DFT results

Task: estimate the LAK on r2SCAN geometries result for a Ga atom (neighbours O at 1.83, 1.83 and 1.92 Å; nearest metal Ga at 2.61 Å; 4.38 Å from the defect) with the most spin in its sphere at an O vacancy holding one H (charge 0; as H on metal; the missing O was bonded to 3 Ga; nearest metals Ga at 1.8 Å, Ga at 1.9 Å, Ga at 2.3 Å, Zn at 3.1 Å and Zn at 3.2 Å) in non-crystalline Ga-Zn oxide of metal composition Ga:Zn = 1:1 (remark: a learned potential made the glass; this form is never the stable one in HSE06).
Answer: integrated s spin density within the atom's PAW sphere 0.087 electrons, spin-up minus spin-down p occupancy of the atom's PAW sphere 0.100 electrons and d contribution to the atomic spin moment inside the PAW sphere 0.011 electrons

Q: What does r2SCAN+rVV10//rev-vdW-DF2 give for Ru(PF<sub>2</sub>)<sub>2</sub>(PF<sub>3</sub>)<sub>2</sub> on Ru(0001) (remark: the same calculation in rev-vdW-DF2 missed its lab check)?
A: The formation energy ΔE<sub>f</sub> with respect to solid ruthenium and gaseous HF, PH<sub>3</sub> and H<sub>2</sub> is -11.95 eV.

Q: What does HSE06-D3(BJ)//r2SCAN+rVV10 give for the reaction Hf(acac)4* → Hf vacancy + Hf(acac)4(g) at a top Hf atom (originally bonded to 4 O and 3 Cl) on chlorinated monoclinic HfO2(-111), with 9.2 Cl per nm² (1.31 nm² cell) (remark: not checked against measurements; a state may be metastable; crowded by its periodic images; includes the strain of a crowded layer; may include a rearrangement of the surface)?
A: The E<sub>des</sub> of the etch product is 2.20 eV.

Task: estimate the a collision-limit estimate on PBE0-D3(BJ) result for the gas-phase reaction TeMe(SiMe3) → TeMe + SiMe3 (remark: not checked against measurements; spin-orbit coupling is treated only roughly).
Answer: common logarithm of an upper bound on the high-pressure-limit rate constant in s⁻¹ at 200 °C -11.8, common logarithm of an upper bound on the high-pressure-limit rate constant in s⁻¹ at 300 °C -6.6 and common logarithm of an upper bound on the high-pressure-limit rate constant in s⁻¹ at 400 °C -2.9